Simulation summary

At the HSE06 ΔSCF on r²SCAN+rVV10 geometries level, a surface Hf atom (bonded to 6 O; 0.9 Å below the adsorbate-free surface's top heavy atom) beside intact adsorbed Ru(EtCp)2 on bare (001) surface of monoclinic HfO2 (coverage 0.95 per nm²) (remark: its lab check passed, but had no case like this; the surface is metastable, as it has a lower form; partly dissociated, with a bond stretched by over 18%; its calibration, in a metal, may not carry over; a bond of the surface opens; less sure, as electrons probably drifted into a level that the hole pulls down; less sure for a transition metal in a compound) shows an EB(Hf 4f7/2) (adsorbate-free surface E_vac = 0, calibrated to one experimental line) of 22.01 eV.
At the transition-state theory on r²SCAN+rVV10 level, the etch step (*O)SiF3 + HF(g) + NH3(g) → *OH + NH3(g) + SiF4(g) (HF breaking the last Si-O back bond, with NH3 as the proton's relay; once the site has reacted with 2 HF) on α-SiO2 (cristobalite) (101) functionalized with 4.9 NH2 groups per nm² (1.63 nm² cell) (remark: this method missed its lab check on barriers; the products lie above the transition state; the surface is metastable, as it has a lower form) shows a log₁₀ k at 25 °C from an intermediate, k in s⁻¹ of 2.8, a log₁₀ k at 250 °C from an intermediate, k in s⁻¹ of 7.4 and a log₁₀ k at 600 °C from an intermediate, k in s⁻¹ of 9.9.